Crystal	Space group	Functional	Result
La2YFeSn	P4/mmm	r2SCAN meta-GGA	total DOS at the Fermi energy calculated with SOC 0.57 per eV per atom
AuGe4Te5	I4/mmm	r2SCAN+rVV10	total DOS at the Fermi energy calculated with SOC 0.22 per eV per atom
ordered PdSn0.5Si0.5	P21/m	r2SCAN meta-GGA	total DOS at the Fermi energy calculated with SOC 0.30 per eV per atom
Sr6Au5Sn	Immm	r2SCAN meta-GGA	total DOS at the Fermi energy calculated with SOC 0.62 per eV per atom
Y3PdPt2	Cmmm	r2SCAN meta-GGA	total DOS at the Fermi energy calculated with SOC 0.54 per eV per atom
Sr2NiIrGa4	Amm2	r2SCAN meta-GGA	total DOS at the Fermi energy calculated with SOC 0.45 per eV per atom
VMoIr2	P4/mmm	r2SCAN meta-GGA	total DOS at the Fermi energy calculated with SOC 0.82 per eV per atom
Ta2VFe	P4/mmm	r2SCAN meta-GGA	total DOS at the Fermi energy calculated with SOC 0.72 per eV per atom; cohesive energy with SOC 6.13 eV atom⁻¹
TaCrPd6	P4/mmm	r2SCAN meta-GGA	total DOS at the Fermi energy calculated with SOC 0.40 per eV per atom
LaPtCuIn5	Imm2	r2SCAN meta-GGA	total DOS at the Fermi energy calculated with SOC 0.33 per eV per atom
RhPt6Ge	Fmmm	r2SCAN meta-GGA	total DOS at the Fermi energy calculated with SOC 1.12 per eV per atom
Y2Ni2Sn	Immm	r2SCAN meta-GGA	total DOS at the Fermi energy calculated with SOC 0.67 per eV per atom
Ti3Ir2Pd	P4/mmm	r2SCAN meta-GGA	total DOS at the Fermi energy calculated with SOC 0.78 per eV per atom
Ti2NiPt2CuAl2	P-4m2	r2SCAN meta-GGA	total DOS at the Fermi energy calculated with SOC 0.53 per eV per atom; cohesive energy with SOC 5.20 eV atom⁻¹
Pt2SnSb3	Pm	r2SCAN meta-GGA	total DOS at the Fermi energy calculated with SOC 0.22 per eV per atom
Cu5PuBr12	C2/m	r2SCAN+rVV10	total DOS at the Fermi energy calculated with SOC 0.52 per eV per atom